First-principles data

| Crystal | Space group | System | Functional | Result | measured |
|---|---|---|---|---|---|
| Ge6N8Sr | Imm2 | - | r²SCAN | ρ_calc 5.163 g/cm3; average distance from each atom to its closest neighbor 1.884 Å; lattice parameter along the a axis 8.282 Å; lattice parameter b 9.705 Å; lattice parameter c 5.085 Å; avg. 1NN shell distance (Ge site) 1.849 Å | - |
| BiBrGa2 | P-6m2 | - | rev-vdW-DF2 | ρ_calc 5.696 g/cm3; average distance from each atom to its closest neighbor 2.716 Å; lattice parameter along the a axis 3.786 Å; lattice parameter c 20.11 Å; ⟨d_NN⟩ (Br site, 3-fold coordination) 2.785 Å | - |
| Mg4SSe3 | P-43m | - | r²SCAN | ρ_calc 3.012 g/cm3; average distance from each atom to its closest neighbor 2.507 Å; lattice parameter along the a axis 5.866 Å; ⟨d_NN⟩ (Mg site, 4-fold coordination) 2.541 Å | - |
| K2WCl6 | Fm-3m | - | GGA-PBEsol | ρ_calc 3.474 g/cm3; average distance from each atom to its closest neighbor 2.594 Å; lattice parameter along the a axis 9.682 Å; ⟨d_NN⟩ (W site, 6-fold coordination) 2.357 Å | a = 9.88 Å (K2PtCl6 type) |
| PbTe3Ti | R3m | - | rev-vdW-DF2 | ρ_calc 7.025 g/cm3; average distance from each atom to its closest neighbor 2.876 Å; lattice parameter along the a axis 3.999 Å; lattice parameter c 32.66 Å; ⟨d_NN⟩ (Te site, 3-fold coordination) 2.869 Å | - |
| A15 AlMo3 | Pm-3n | under biaxial strain of +2.4% in the (001) plane | r²SCAN | ρ_calc 8.326 g/cm3; average distance from each atom to its closest neighbor 2.562 Å; shortest bond length from Al to its first coordination sphere 2.755 Å; largest Al–ligand distance in the first coordination shell 2.831 Å; relative change in the (001) interplanar spacing -1.273 % | unstrained AlMo3 (Pm-3n): density 8.619 g/cm³ (X-ray) |
| In5Al2P4As3 | R3m | - | GGA-PBE | ρ_calc 4.460 g/cm3; average distance from each atom to its closest neighbor 2.538 Å; lattice parameter along the a axis 4.181 Å; lattice parameter c 72.05 Å; ⟨d_NN⟩ (Al site, 4-fold coordination) 2.496 Å | - |
| AlAs2Ga | Ima2 | - | GGA-PBEsol | ρ_calc 4.450 g/cm3; average distance from each atom to its closest neighbor 2.460 Å; lattice parameter along the a axis 8.043 Å; lattice parameter b 8.042 Å; lattice parameter c 11.38 Å | - |
| GaGe2BiSe5 | P3m1 | - | rev-vdW-DF2 | ρ_calc 6.193 g/cm3; average distance from each atom to its closest neighbor 2.690 Å; lattice parameter along the a axis 3.920 Å; lattice parameter c 16.50 Å; ⟨d_NN⟩ (Ga site, 6-fold coordination) 2.704 Å | - |
| TiO2 | Pnma | - | GGA-PBEsol | ρ_calc 2.664 g/cm3; average distance from each atom to its closest neighbor 1.827 Å; lattice parameter b 3.731 Å; lattice parameter c 8.991 Å; shortest Ti nearest-neighbor distance 1.774 Å | TiO2 (rutile, P42/mnm): density 4.26 g/cm³ (specific gravity) |
| huebnerite manganese(II) tungstate | - | AFM, alternating (100) planes | GGA-PBEsol | ρ_calc 7.536 g/cm3; average distance from each atom to its closest neighbor 1.897 Å | MnWO4 (monoclinic, P2/c): density 7.2 g/cm³ (298 K) |
| TiVSi2 | R-3m | - | GGA-PBEsol | ρ_calc 4.290 g/cm3; average distance from each atom to its closest neighbor 2.447 Å; lattice parameter along the a axis 3.447 Å; lattice parameter c 17.49 Å; ⟨d_NN⟩ (V site, 6-fold coordination) 2.426 Å | - |
| NiAs-type MnO | P63/mmc | - | GGA-PBE | ρ_calc 5.424 g/cm3; average distance from each atom to its closest neighbor 2.216 Å; lattice parameter along the a axis 3.077 Å; lattice parameter c 5.299 Å; ⟨d_NN⟩ (Mn site, 6-fold coordination) 2.216 Å | MnO (manganosite, Fm-3m): density 5.36 g/cm³ (specific gravity of mineral) |
| AsB2N | P-6m2 | - | r2SCAN+rVV10 | ρ_calc 3.401 g/cm3; average distance from each atom to its closest neighbor 1.750 Å; lattice parameter along the a axis 3.030 Å; lattice parameter c 6.787 Å; ⟨d_NN⟩ (As site, 3-fold coordination) 1.750 Å | - |
| AsBi2ClLu2 | P3m1 | - | PBE+D3(BJ) | ρ_calc 8.871 g/cm3; average distance from each atom to its closest neighbor 2.950 Å; lattice parameter along the a axis 3.784 Å; lattice parameter c 26.52 Å; avg. 1NN shell distance (Lu site) 3.175 Å | - |
| Ga4S3Se | P-3m1 | ordered P-3m1 structure with 17% unlike-atom pairs | PBE+D3(BJ) | ρ_calc 4.196 g/cm3; average distance from each atom to its closest neighbor 2.387 Å; lattice parameter along the a axis 3.650 Å; lattice parameter c 31.15 Å | - |
| HfMoN4Zr2 | Pmm2 | - | GGA-PBEsol | ρ_calc 9.500 g/cm3; average distance from each atom to its closest neighbor 2.203 Å; lattice parameter along the a axis 3.155 Å; lattice parameter b 4.493 Å; lattice parameter c 6.324 Å; ⟨d_NN⟩ (Mo site, 6-fold coordination) 2.235 Å | - |
| B3In3N5P | P3m1 | - | r2SCAN+rVV10 | ρ_calc 5.807 g/cm3; average distance from each atom to its closest neighbor 1.771 Å; lattice parameter along the a axis 2.923 Å; lattice parameter c 18.47 Å; avg. 1NN shell distance (In site) 2.078 Å | - |
| Cr3CuN | Pm-3m | - | GGA-PBEsol | ρ_calc 7.398 g/cm3; average distance from each atom to its closest neighbor 2.026 Å; lattice parameter along the a axis 3.743 Å; ⟨d_NN⟩ (Cu site, 12-fold coordination) 2.646 Å | - |
| Al | Fm-3m | started as fcc | GGA-PBE | ρ_calc 2.722 g/cm3; average distance from each atom to its closest neighbor 2.855 Å; lattice parameter along the a axis 4.038 Å; shortest Al nearest-neighbor distance 2.855 Å | density 2.7 g/cm³ (fcc), a = 4.05 Å (fcc, 298 K, X-ray diffraction) |
| HgZnSeTe | R3m | - | GGA-PBE | ρ_calc 6.547 g/cm3; average distance from each atom to its closest neighbor 2.586 Å; lattice parameter along the a axis 4.400 Å; lattice parameter c 21.44 Å; ⟨d_NN⟩ (Hg site, 4-fold coordination) 2.749 Å | - |
| Cd2SeTe | F-43m | - | r²SCAN | ρ_calc 5.595 g/cm3; average distance from each atom to its closest neighbor 2.715 Å; lattice parameter along the a axis 12.70 Å | - |
| BaIn | Pm-3m | - | GGA-PBEsol | ρ_calc 5.673 g/cm3; average distance from each atom to its closest neighbor 3.633 Å; lattice parameter along the a axis 4.195 Å; ⟨d_NN⟩ (Ba site, 8-fold coordination) 3.633 Å | - |
| β-gallium(III) nitride | - | at 1.5 GPa | rVV10 | ρ_calc 5.873 g/cm3; average distance from each atom to its closest neighbor 1.974 Å; shortest Ga nearest-neighbor distance 1.974 Å | GaN (zincblende, F-43m) at ambient pressure: density 6.095 g/cm³ |
| GePt2 | Pnma | - | GGA-PBE | ρ_calc 16.02 g/cm3; average distance from each atom to its closest neighbor 2.481 Å; lattice parameter along the a axis 6.759 Å; lattice parameter b 3.485 Å; lattice parameter c 8.145 Å; ⟨d_NN⟩ (Pt site, 13-fold coordination) 2.941 Å | - |
| Ga3GeSbSe7 | P3m1 | - | rVV10 | ρ_calc 5.491 g/cm3; average distance from each atom to its closest neighbor 2.688 Å; lattice parameter along the a axis 3.906 Å; lattice parameter c 21.89 Å; ⟨d_NN⟩ (Ga site, 6-fold coordination) 2.728 Å | - |
| Ge3HfO8 | Pm | - | GGA-PBEsol | ρ_calc 5.278 g/cm3; average distance from each atom to its closest neighbor 1.810 Å; lattice parameter along the a axis 5.190 Å; lattice parameter b 3.780 Å; lattice parameter c 8.410 Å; angle β between the conventional lattice vectors a and c 90.47 degrees | - |
| Ba2HfO6Zr | P4/mmm | - | GGA-PBE | ρ_calc 7.091 g/cm3; average distance from each atom to its closest neighbor 2.280 Å; lattice parameter along the a axis 4.217 Å; lattice parameter c 8.434 Å; ⟨d_NN⟩ (Ba site, 12-fold coordination) 2.982 Å | - |
| body-centered cubic gold | - | - | GGA-PBEsol | ρ_calc 18.90 g/cm3; lattice parameter along the a axis 3.259 Å | Au (fc cubic, Fm-3m): density 19.3 g/cm³ (293 K) |
| ZnSn3O4 | P4mm | - | r2SCAN+rVV10 | ρ_calc 5.916 g/cm3; average distance from each atom to its closest neighbor 2.127 Å; lattice parameter along the a axis 3.815 Å; lattice parameter c 9.362 Å; ⟨d_NN⟩ (Zn site, 4-fold coordination) 1.982 Å | - |
| Ge5Si3Zr2 | R3m | - | GGA-PBE | ρ_calc 4.276 g/cm3; average distance from each atom to its closest neighbor 2.487 Å; lattice parameter along the a axis 4.007 Å; lattice parameter c 52.77 Å; ⟨d_NN⟩ (Zr site, 4-fold coordination) 2.650 Å | - |
| magnesium telluride (MgTe) | P6_3/mmc | - | DFT-LDA | ρ_calc 4.135 g/cm3; average distance from each atom to its closest neighbor 2.781 Å; lattice parameter along the a axis 4.817 Å; lattice parameter c 6.072 Å; ⟨d_NN⟩ (Mg site, 3-fold coordination) 2.781 Å | MgTe (wurtzite, P63mc): density 3.85 g/cm³ |